Computed values

Compound & Space group & Case & Functional & Remark & Result \\
\hline
layered hexagonal (held flat) GaN with Sc on 41.7% of the cation sites & - & clamped to the wurtzite phase's (0001) plane at +3% biaxial strain, one quasi-random Ga28Sc20N48 cell & r²SCAN+rVV10 & - & effective number of nearest neighbors of Ga 3.8; mean bond length around Ga 1.970 Å; effective number of nearest neighbors of Sc 4.6; mean bond length around Sc 2.107 Å; effective number of nearest neighbors of N 4.0; mean bond length around N 2.023 Å \\
*Ti(NH$_{2}$)Br$_{2}$ + *H → *Ti(NH$_{2}$)Br + *HBr on the mixed N/Ti-terminated TiN(100) surface & - & - & harmonic transition-state theory on RPBE//rev-vdW-DF2 & the saddle is only one stage's, and another may be higher; freeing the products takes more than this barrier; DFT didn't follow the whole path; a reactant or product has no intact minimum & log10 of the forward rate constant in s⁻¹ at 200 °C, per site at unit coverages -8.1; log10 of the forward rate constant in s⁻¹ at 300 °C, per site at unit coverages -4.4; log10 of the forward rate constant in s⁻¹ at 400 °C, per site at unit coverages -1.9 \\
gas-phase dissociative attachment (e + SiF(NH$_{2}$)$_{3}$ → NH$_{2}$⁻ + SiF(NH$_{2}$)$_{2}$) & - & - & ωB97M-V//ωB97X-D3(BJ) & not checked against measurements & thermodynamic threshold (T = 0 K) 4.30 eV \\
amorphous In-Ga oxide (In:Ga = 3:1) & - & In atom (bonded to 5 O; 3.69 Å from the defect) at an O vacancy holding one H (charge +1; as H on metal; the missing O was bonded to 2 In and 2 Ga; nearest metals Ga at 2.0 Å, In at 2.1 Å, Ga at 2.3 Å, In at 2.7 Å and Ga at 3.3 Å) & HSE06 on r²SCAN geometries & such values missed their lab check, which had only other elements; a learned potential made the glass; the sign means little, as η is near 1 & ¹¹⁵In quadrupolar coupling constant C_Q 224 MHz \\
Mo & Im$\bar{3}$m, cubic & substitutional Be & PBEsol + defect scattering theory & - & Δρ$_{0}$/c in the dilute limit 5.09 μΩ cm per at.% \\
Si & - & Os at an interstitial site, ground-state configuration in each charge state & hybrid DFT (HSE06) & a charge isn't stable at this strain & formation energy relative to the unstrained crystal at -2% biaxial strain in the (001) plane, most stable orientation, defect charge -1, Fermi energy at the valence band edge -150 meV; formation energy relative to the unstrained crystal at +2% biaxial strain in the (001) plane, most stable orientation, defect charge -1, Fermi energy at the valence band edge -194 meV; strain-induced shift in formation energy for the lowest-energy defect orientation, uniaxial stress along [110], -1% strain, q = -1, E$_{F}$ = E$_{VBM}$ -84 meV; strain-induced shift in formation energy for the lowest-energy defect orientation, uniaxial stress along [110], +1% strain, q = -1, E$_{F}$ = E$_{VBM}$ -45 meV \\
GaAl$_{7}$N$_{8}$ & Cm, monoclinic & Hf-for-Ga substitution, alloy with an ordered atomic arrangement & hybrid DFT (HSE06) & - & d$_{NN}$(Hf–N) at q = +1 2.01 Å; hafnium displacement from the lattice site in the +1 charge state 0.07 Å; d$_{NN}$(Hf–N) at q = 0 2.03 Å; hafnium displacement from the lattice site in the 0 charge state 0.14 Å \\
*CH$_{3}$NCH → *CH$_{3}$NC + *H on the Co/Si-terminated CoSi(100) facet & - & - & optB88-vdW//rev-vdW-DF2 & the same calculation in rev-vdW-DF2 missed its lab check & E$_{a}$ from the adsorbed reactant 1.03 eV \\